Computed values

* monoclinic InSb3STe5 (Pm, no. 6): r2SCAN+D3(BJ) avg. NN distance at the In site (6 neighbors) 2.917 Å
* tetragonal Rb2AlH5 (P4/mmm, no. 123), in the unit cell of Cs2AlH5: r²SCAN min. optical phonon freq. at Γ (imag. as negative) 52.08 cm^-1, average ε∞ 2.686, isotropically averaged refractive index n(λ → ∞) 1.639, birefringence (ne − no) 0.114
* rhombohedral Pt2Co3 (R-3m, no. 166): MACE-MPA-0 (machine-learned potential) min. optical phonon freq. at Γ (imag. as negative) 55.07 cm^-1
* hexagonal YAgGe (P63mc, no. 186): r²SCAN min. optical phonon freq. at Γ (imag. as negative) 87.85 cm^-1
* tetragonal La2SbO2 (I4/mmm, no. 139): LDA volume per atom 22 A^3/atom
* cubic CrTaF6 (Fm-3m, no. 225): HSE06 largest local spin magnetic moment μ_spin 4.291 Bohr magnetons
* tetragonal Y2AgCu3 (P4mm, no. 99): r²SCAN ρ0λ along c 24.33 10⁻¹⁶ Ω m²
* cubic TiV2Cu (F-43m, no. 216): PBEsol (remark: without LO-TO splitting) highest phonon wavenumber at q = 0 (without LO–TO splitting) 257 cm^-1
* Li2CN2 (R-3m): PBEsol ΔEf -0.7 eV atom⁻¹
* tetragonal Sr2Cu2MgO2Se2 (I4/mmm, no. 139): PBEsol B0 80 GPa
* orthorhombic Ag2In (Cmcm, no. 63), under biaxial strain of -0.75% in the (001) plane: SevenNet-0 (machine-learned potential) volume per atom 20 A^3/atom
* trigonal AgCu3Ga2 (P3m1, no. 156): r2SCAN-L ΔEf 0.1 eV atom⁻¹
* tetragonal ScHf4N4 (I4/m, no. 87): PET-OMat-S (machine-learned potential) B0 198 GPa
* rhombohedral NaDyS2 (R-3m, no. 166), under biaxial strain of -2% in the (11-20) plane: PBEsol net magnetic moment μ 1.2 μB/atom
* SnGe2N4 (Imma), +1.5% biaxial strain in the (010) plane: PBEsol min. optical phonon freq. at Γ (imag. as negative) 98.83 cm^-1, average lattice thermal conductivity at 300 K 21.14 W/(m K), lattice thermal conductivity (κxx + κyy + κzz)/3 at 300 K with one isotope per element 21.94 W/(m K)
* tetragonal KMg4Sb3 (P4/mmm, no. 123): MGGAC hole effective mass (harmonic mean over directions) 0.536 m₀